[CrO₂F₃(OH)]²⁻(aq), distorted octahedral, singlet | B3LYP-D4/C-PCM with no outer waters | maximum harmonic frequency ω_max: 3718 cm-1
aqueous [Cu(OH)2(H2O)3], square pyramidal, doublet | B3LYP-D4/C-PCM with no outer waters | maximum harmonic frequency ω_max: 3841 cm-1